## a single N adatom on Hf(0001)
DFT (PBEsol) results
nearest-neighbour distance to Hf at the preferred adsorption site: 2.02 Å
perpendicular height over the clean surface's highest atom, in the most favorable site: 1.04 Å
magnitude of the Hirshfeld atomic spin population N↑ − N↓ of the adatom at the minimum-energy site: 0.00 μ_B
E_hcp − E_fcc: 0.028 eV